{"compound": "ferroelectric Pca2_1 HfO₂(001) film sandwiched between Hf-terminated HfN(111) electrodes under short-circuit conditions", "system": "8 cation planes thick, rock-salt HfN strained to fit the film, abrupt single-domain model, polarization counted from cubic fluorite, at the interface that the polarization points away from", "method": "r²SCAN+rVV10", "remark": "not checked against measurements; the electrode is strained by up to 5.8%", "O(film)–Hf(electrode) contacts per unit interface area [per nm²]": 22.9, "d_min(O_film–Hf_electrode) [angstrom]": 2.15, "mean contact distance between the film's oxygen and the electrode's hafnium atoms [angstrom]": 2.24, "number of film–electrode Hf–Hf contacts per unit area [per nm²]": 28.0, "shortest contact length between film Hf and electrode Hf atoms [angstrom]": 3.13, "avg. film-to-electrode Hf–Hf contact length [angstrom]": 3.60}